Computed values

Within ωB97M-V//r²SCAN+rVV10, AlMe2(OiPr) adsorbed on amorphous SiO2 with 4.1 Si-CH3 per nm² (coverage 0.69 per nm², intact) (remark: not checked against measurements; one small patch, and a learned potential made the glass; counts from the monomer, though the vapour can be largely dimers) is found to have a ΔE_ads (negative means binding) of -1.48 eV.
Within r²SCAN+rVV10, SiH3(NMe2) adsorbed on bare Si(100), with buckled dimers (p(2×2)) (coverage 0.85 per nm², intact) (remark: this method missed its lab check; at best metastable, as a reacted form is lower in r2SCAN+rVV10) is found to have a ΔE_ads (negative means binding) of -1.80 eV.
BCl3 adsorbed on the clean m-HfO2(-111) surface (coverage 0.76 per nm², intact) was studied in r²SCAN+rVV10 (remark: not checked against measurements), where its ΔE_ads (negative means binding) equals -2.95 eV.
HfF4 adsorbed on the amorphous Al2O3 surface carrying 7.2 OH per square nanometre (coverage 0.90 per nm², intact) was studied in ωB97M-V//r²SCAN+rVV10 (remark: not checked against measurements; one small patch, and a learned potential made the glass; the surface is metastable, as it has a lower form; a bond of the surface opens), where its ΔE_ads (negative means binding) equals -2.98 eV.